formula; system; functional; remark; result
cation-codoped polar orthorhombic ZrO₂ containing Si (3.12% of cation sites) and Ti (3.12% of cation sites); stress-free, one SQS (Zr₃₀SiTiO₆₄), homogeneous switching, polar layers become spacers and spacers become polar; r²SCAN+rVV10; "not checked against measurements; the polar phase is strongly distorted"; "energy difference between the reversed and initial states at fixed dopant positions -0.1 meV per formula unit; ½ΔP on switching, c-axis component 33.8 μC/cm2"
polar Pca2₁ phase of HfO₂ with 6.25 cat.% Tm and compensating vacancies on 1.56% of O sites; stress-free, one SQS (Hf₃₀Tm₂O₆₃), homogeneous switching, polar layers become spacers and spacers become polar; r2SCAN; not checked against measurements; "energy difference between the reversed and initial states at fixed dopant positions 14.4 meV per formula unit; ½ΔP on switching, c-axis component 47.7 μC/cm2"
polar Pca2₁ phase of Hf₀.₇₅Zr₀.₂₅O₂ with 6.25 cat.% Ge; stress-free, one SQS (Hf₂₃Zr₇Ge₂O₆₄), homogeneous switching, polar layers become spacers and spacers become polar; LDA; not checked against measurements; "energy difference between the reversed and initial states at fixed dopant positions -1.9 meV per formula unit; ½ΔP on switching, c-axis component 48.9 μC/cm2"
N/H anion-codoped Pca21 HfO₂, N on 3.12% and H on 3.12% of the anion sublattice; polarization flipped uniformly in a stress-free Hf₃₂O₆₀N₂H₂ cell, polar layers and nonpolar spacers trading roles; LDA; not checked against measurements; "energy difference between the reversed and initial states at fixed dopant positions 39.7 meV per formula unit; ½ΔP on switching, c-axis component 55.4 μC/cm2"
polar Pca2₁ phase of HfO₂ with 6.25 cat.% Mg and compensating vacancies on 3.12% of O sites; uniform switching with polar-spacer interchange, (111) film, ε_biax = 0%, one quasirandom Hf₃₀Mg₂O₆₂ cell; r²SCAN+rVV10; not checked against measurements; "energy difference between the reversed and initial states at fixed dopant positions 37.5 meV per formula unit; ½ΔP on switching, c-axis component 46.5 μC/cm2; spontaneous polarization along the film normal 27.1 μC/cm2"
cation-codoped polar orthorhombic Hf₀.₅Zr₀.₅O₂ containing Y (3.12% of cation sites) and P (3.12% of cation sites); zero stress, single Hf₁₅Zr₁₅YPO₆₄ SQS, homogeneous polarization switching via the tetragonal phase; r2SCAN; not checked against measurements; "energy difference between the reversed and initial states at fixed dopant positions -6.4 meV per formula unit; ½ΔP on switching, c-axis component 40.4 μC/cm2"
polar orthorhombic (Pca21) Hf0.5Zr0.5O2 with Al on 12.5% of the cation sites and Mo on 6.25% of the cation sites; stress-free, one quasi-random Hf13Zr13Al4Mo2O64 cell, uniform polarization reversal with the polar and spacer layers swapping roles; r2SCAN; not checked against measurements; "energy difference between the reversed and initial states at fixed dopant positions -20.6 meV per formula unit; ½ΔP on switching, c-axis component 31.4 μC/cm2"
wurtzite Al0.67Sc0.33N with Ca on 4.17% of the cation sites and Ti on 4.17% of the cation sites; stress-free, one quasi-random Al28Sc16Ti2Ca2N48 cell, uniform polarization reversal through the layered hexagonal structure; r2SCAN; not checked against measurements; "energy difference between the reversed and initial states at fixed dopant positions 13.1 meV per formula unit; ½ΔP on switching, c-axis component 107.3 μC/cm2"
polar Pca2₁ phase of HfO₂ with 6.25 cat.% Gd and compensating vacancies on 1.56% of O sites; uniform switching with polar-spacer interchange, (001) film, ε_biax = -1%, one quasirandom Hf₃₀Gd₂O₆₃ cell; r2SCAN; not checked against measurements; "energy difference between the reversed and initial states at fixed dopant positions 21.9 meV per formula unit; ½ΔP on switching, c-axis component 50.6 μC/cm2"
cation-codoped polar orthorhombic Hf₀.₅Zr₀.₅O₂ containing Al (6.25% of cation sites) and W (3.12% of cation sites); stress-free, one SQS (Zr₁₅Hf₁₄Al₂WO₆₄), homogeneous switching, polar layers become spacers and spacers become polar; r2SCAN; not checked against measurements; "energy difference between the reversed and initial states at fixed dopant positions 6.5 meV per formula unit; ½ΔP on switching, c-axis component 38.5 μC/cm2"
polar Pca2₁ phase of HfO₂ with 6.25 cat.% Y and compensating vacancies on 1.56% of O sites; film orientation (001), biaxial strain +3%, one Hf₃₀Y₂O₆₃ SQS, switching path: uniform, via tetragonal; LDA; "not checked against measurements; the tetragonal structure is no minimum here, so the path may pass by others"; "energy difference between the reversed and initial states at fixed dopant positions 13.7 meV per formula unit; ½ΔP on switching, c-axis component 42.7 μC/cm2"
polar Pca2₁ phase of Hf₀.₂₅Zr₀.₇₅O₂ with 12.5 cat.% Sc and compensating vacancies on 3.12% of O sites; zero stress, single Zr₂₁Hf₇Sc₄O₆₂ SQS, homogeneous polarization switching via the tetragonal phase; LDA; not checked against measurements; "energy difference between the reversed and initial states at fixed dopant positions 7.2 meV per formula unit; ½ΔP on switching, c-axis component 40.2 μC/cm2"